DFT results

bare TiN(100), ordered monolayer of the carboxylic acid C13H10O2 (R-COOH → RCOO* + ½ H2, R = biphenyl-4-yl), 4.48 molecules per nm², 2 per cell; rev-vdW-DF2 (remark: this kind of calculation missed its lab check; such tilts were far too large); mean tilt angle θ of the tails relative to the surface normal 1.5 degrees
gas-phase reaction GeH3(SH) → GeH2 + H2S; ωB97M(2)//PBE0-D3(BJ) (remark: not checked against measurements); one-step enthalpic barrier at 298 K 214.9 kJ mol⁻¹
InGaZnO4 [P2/m], interstitial F, with its cations ordered, net spin 1 μB at charge 0 and 0 μB at charge -1; HISS + one-dimensional multiphonon theory with HSE06 coupling (remark: one vibration describes it poorly; from an extrapolated curve; other routes probably dominate; such values missed their lab check badly, and real capture can be far faster); hole trapping cross-section at 300 K, direct multiphonon mechanism, trap charge -1 before capture 1.3e-14 cm²
amorphous multicomponent oxide with In, Ga and Zn cations in a mole ratio of 3:2:1, Ga atom (bonded to 5 O; 3.53 Å from the defect) at an O vacancy holding one H (charge +1; as H on metal; the missing O was bonded to 2 In and 2 Ga; nearest metals In at 2.0 Å, Ga at 2.3 Å, In at 2.3 Å, Ga at 2.4 Å and In at 2.9 Å); DFT-r2SCAN (remark: such values missed their lab check; a learned potential made the glass); gallium-71 quadrupolar coupling C_Q 19.8 MHz; quadrupolar asymmetry 0.71
dissociative ionization of gaseous BrF by electron impact to form Br⁺ + F + 2 e⁻; ωB97M-V//ωB97X-D3(BJ) (remark: not checked against measurements); thermochemical reaction threshold ΔE(0 K) 14.20 eV
(31-42) twin boundary in hcp Ru; DFT-r2SCAN; r$_{void}$,max (void center to nearest nucleus) 2.17 angstrom
amorphous HfO2 with 6.7 OH per nm², reaction [C4H4N]* + HfCl4 → Cl* + [C4H4N]HfCl3 at a full inhibitor layer of pyrrole (bound by pyrrole + OH* → C4H4N* + H2O; 3.3 per nm²), less one molecule per cell,, 1.19 nm² cell; optB88-vdW//r2SCAN+rVV10 (remark: not checked against measurements; in the adsorbed product the ligand only bridges to the surface; one patch of a glass that a learned potential made); energy of the adsorbed products relative to the separated reactants -1.06 eV
gaseous InMe3(PH3)⁺, doublet, cation of: trimethyl(phosphine)indium; ωB97X-D3(BJ); max. Hirshfeld spin population per Me ligand 0.79; net spin on coordinated PH₃ by Hirshfeld partitioning 0.01
β-Si3N4(0001) with 6.0 NH2 and 6.0 NH per nm², etch step (*N)2SiF2 + COF2(g) → (*N)SiF3 + *N(COF) (COF2 breaking the Si-N back bond; once the site has reacted with 1 HF; the site also has a dative bond to *NH2), 1.50 nm² cell; r2SCAN+rVV10 (remark: charges from the smooth valence density); QTAIM charge of the reacting Si atom in the transition state 3.16 e; QTAIM charge of the reacting N atom in the transition state -1.91 e; QTAIM charge of the reacting C atom in the transition state 2.14 e; QTAIM charge of the reacting F atom in the transition state -0.66 e
S vacancy with added 2 F near the interface of amorphous SiO2 on monolayer MoS2, 1.5 Å into the monolayer MoS2 from interface 1; HSE06+D3(BJ) (remark: one site in one model; includes a wider rearrangement of the stack; a broken-symmetry spin state; the defect moves or rebonds away from this site; not checked against measurements); binding energy (positive if bound) relative to 2 separate atoms of interstitial F 0.3 Å into the amorphous SiO2 (Fermi level at the CBM of monolayer MoS2) -0.15 eV
bare silicon (100) with p(2×2) dimer buckling, one impact of a neutral 12 eV He atom, incident along the normal, on a line that passes 1.79 Å from Si at the top and 0.84 Å from Si 1.4 Å below the top, slab at 0 K; r2SCAN molecular dynamics (remark: one trajectory, not a mean); total kinetic energy of the atoms remaining at the end of the 110 fs trajectory 1.58 eV; potential energy change at the end of the simulation (110 fs) 1.59 eV; energy lost to the surrounding solid (modeled as damping) by the end of the simulation at 110 fs 0.06 eV
gaseous MoMeCl, name: chloro(methyl)molybdenum; ωB97M-V//ωB97X-D3(BJ); ground-state multiplicity 5
elementary step SiIOC(CH$_3$)(CHC(CH$_3$)(O))* → SiOC(CH$_3$)(CHC(CH$_3$)(O))* + I* over the Ni/Si-terminated NiSi(111) slab; r2SCAN+rVV10//rev-vdW-DF2 (remark: the same calculation in rev-vdW-DF2 missed its lab check); activation energy (E$_a$) relative to the adsorbed reactant state 0.47 eV
non-crystalline Al-Sn-Zn oxide with Al, Sn and Zn in a 1:2:4 molar ratio; DFT-r2SCAN (remark: a learned potential made the glass; not checked against measurements); average QTAIM (Bader) atomic charge of Al 2.58 e; average QTAIM (Bader) atomic charge of Sn 2.53 e; average QTAIM (Bader) atomic charge of Zn 1.32 e; average QTAIM (Bader) atomic charge of O -1.36 e
hafnium silicate [I4$_1$/amd, tetragonal], complex formed by N substituting for O and an O vacancy, charge 0, spin 1/2, about Cs symmetry, nucleus: O with 1 Si at 1.63 Å and 2 Hf at 2.14 to 2.22 Å, 3.5 Å from the atom with the most spin, mean of 2 alike; DFT-HSE06 (remark: this charge is never the stable one); ¹⁷O HFC principal value A$_{ii}$ (lowest in magnitude) -4.65 MHz; intermediate-magnitude principal value of the ¹⁷O hyperfine tensor -4.77 MHz; largest-magnitude principal value of the ¹⁷O hyperfine tensor -12.8 MHz; core contribution to the ¹⁷O Fermi contact term 1.92 MHz
gas-phase ligand exchange Ru(CH3)Cp(CO)2 + Si2H6 → RuHCp(CO)2 + CH3SiH2SiH3; transition-state theory with Eckart tunneling on PBE0-D3(BJ)//ωB97X-D3(BJ) (remark: not checked against measurements; part of the path wasn't followed, so the barrier may be higher); log10 of the bimolecular rate constant in cm³/(molecule·s) at 100 °C (high-pressure limit) -38.6; log10 of the bimolecular rate constant in cm³/(molecule·s) at 200 °C (high-pressure limit) -33.6; log10 of the bimolecular rate constant in cm³/(molecule·s) at 300 °C (high-pressure limit) -30.4; log10 of the bimolecular rate constant in cm³/(molecule·s) at 400 °C (high-pressure limit) -28.0